Simulation summary

HISS predicts that Ga on Hf's site near the interface of amorphous HfO2 on amorphous InGa3Zn2O8 (1.5 Å into the amorphous HfO2 from interface 2, at a site bonded to 6 O) (remark: one site in one model; involves a charge at which the stack's own anions bond to each other; the same calculation in HSE06 missed its lab check) has a thermodynamic charge-state transition energy (+1/-1) measured from the valence band top of amorphous InGa$_{3}$Zn$_{2}$O$_{8}$ of 1.85 eV.